Computed values

Q: What does PBEsol + harmonic transition-state theory on rescaled RPBE geometries and vibrations give for N_i diffusion in Co (cobalt) [#225] (ferromagnetic, under 1 bar of N2, as if the solution stayed dilute and no compound formed) (remark: the same calculation in RPBE missed its lab check on diffusivities; beyond the dilute limit, so only a formal value)?
A: The common logarithm of the permeability coefficient in atoms per metre per second at 100 °C is -0.7.

Q: What does dielectric-dependent range-separated hybrid r²SCAN give for Mo-for-Zr substitution in a freestanding 1T-phase ZrS2 monolayer (remark: such values missed their lab check)?
A: The E(0/−) - E_VBM is 1.41 eV, the E_CBM - E(0/−) is 1.45 eV and the (0/-1) transition level referenced to vacuum is -6.10 eV.

Task: estimate the transition-state theory on r²SCAN+rVV10 result for the reaction MoO2Cl2 → MoO2Cl* + Cl* at a full inhibitor layer of CF3COOH (bound by CF3COOH → C2OF3* + O* + ½ H2; 3.9 per nm²) on pristine Mo(110) (1.54 nm² cell, gas at 10 Pa) (remark: not checked against measurements; the product can fall back, so it assumes a further step that takes 1 s; with estimated vibrations).
Answer: log10 of the net rate per site in s⁻¹ at 250 °C, ignoring competing reactions -11.2, log10 of the net rate per site in s⁻¹ at 400 °C, ignoring competing reactions -9.2 and log10 of the net rate per site in s⁻¹ at 550 °C, ignoring competing reactions -10.0

Q: What does HSE06 give for an N dangling bond (backed by three Ga) near the interface of Si3N4 on the polar faces of GaN (0.8 Å into the GaN from interface 2, the N face, (000-1), of GaN against Si3N4, total charge +1, reaction: N-H + H on an anion → bare N + H2) (remark: one path at one site in one model; more than one step, with one saddle converged; a lower spin state wasn't relaxed; not checked against measurements)?
A: The energy barrier from the initial state to the transition state is 5.99 eV.